DFT results

formula & case & functional & remark & electronic contribution to the reaction energy [eV] & Gibbs reaction energy at 200 °C, all gases at 1 bar each [eV] & Gibbs reaction energy at 300 °C, all gases at 1 bar each [eV] & Gibbs reaction energy at 400 °C, all gases at 1 bar each [eV] \\
\hline
reaction Ti(N(CH3)2)4(g) + SiH3N(CH3)2(g) → TiSi(s) + HN(CH3)2(g) + 4 CH3NCH2(g) + 3 H2(g) & - & rev-vdW-DF2 & this method missed its lab check, putting depositions too far uphill & 5.13 & 0.63 & -0.18 & -0.99 \\
reaction Zr(CH3)2Cp2(g) + 4 SiH3Cl(g) → ZrSi2(s) + CpH(g) + 2 SiCl2(g) + 7/2 C2H4(g) + 4 H2(g) & - & r2SCAN+rVV10//rev-vdW-DF2 & this method missed its lab check, putting depositions too far uphill & 4.69 & 1.07 & 0.33 & -0.40 \\
reaction Cu(hfac)2(g) + HCOOH(g) → Cu(s) + 2 Hhfac(g) + CO2(g) & Hhfac: hexafluoroacetylacetone (enol), hfac: hexafluoroacetylacetonate & rev-vdW-DF2 & this method missed its lab check, putting depositions too far uphill & -1.04 & -1.88 & -2.05 & -2.21 \\
gas-to-solid reaction forming one W(s) from WBr5(g) and 5/4 CH3OH(g), with 5/4 CO(g) and 5 HBr(g) as by-products & - & optB88-vdW//rev-vdW-DF2 & this method missed its lab check, putting depositions too far uphill & 3.15 & 0.01 & -0.52 & -1.04 \\
the reaction Zr(N(CH3)2)3Cp(g) + 2 [Al(N(CH3)2)3]2(g) → ZrAl3(s) + AlCp(g) + 15 CH3NCH2(g) + 15/2 H2(g) & - & r2SCAN+rVV10//rev-vdW-DF2 & this method missed its lab check, putting depositions too far uphill & 28.87 & 10.99 & 7.85 & 4.70 \\
reaction of 5 TiF$_{4}$(g) with 24 SiH$_{2}$Cl$_{2}$(g) to give Ti$_{5}$Si$_{3}$(s), 5 SiF$_{4}$(g), 16 SiHCl$_{3}$(g) and 16 H$_{2}$(g) & - & optB88-vdW//rev-vdW-DF2 & this method missed its lab check, putting depositions too far uphill & -3.60 & -6.15 & -6.57 & -7.05 \\
the reaction MoH2Cp2(g) + 6 O3(g) → Mo(s) + 8 CO2(g) + 2 CO(g) + 6 H2(g) & - & r2SCAN+rVV10//rev-vdW-DF2 & this method missed its lab check, putting depositions too far uphill & -43.98 & -50.36 & -51.55 & -52.73 \\
reaction 2 Ni(CH2CHCH2)2(g) + 13/2 [AlH(CH3)2]2(g) → Ni2Al3(s) + 4 Al(CH2CHCH2)(CH3)2(g) + 6 Al(CH3)3(g) + 13/2 H2(g) & - & rev-vdW-DF2 & this method missed its lab check, putting depositions too far uphill & -0.50 & -6.30 & -7.42 & -8.54 \\